## Si, complex of a substitutional boron dopant and a substitutional aluminum dopant, charge -1, spin 1/2, about C3v symmetry, nucleus: Si with 4 Si at 2.36 to 2.40 Å, 3.61 Å from the atom with the most spin, mean of 3 alike
DFT-HSE06 results
remark: probably depends on the cell's size; the isotropic part lacks core polarization
²⁹Si principal hyperfine coupling constant (smallest in magnitude): -14.7 MHz
²⁹Si hyperfine parameter A2 (principal values ordered by magnitude): -15.1 MHz
²⁹Si A-tensor eigenvalue of greatest magnitude: -35.5 MHz